First-principles data

According to r²SCAN, an oxygen atom occupying a nitrogen lattice site (O(N)) (1-fold site) in lithium azide [R-3m] (1 of 24 replaced) has a net spin magnetic moment per cell of 1 μ_B.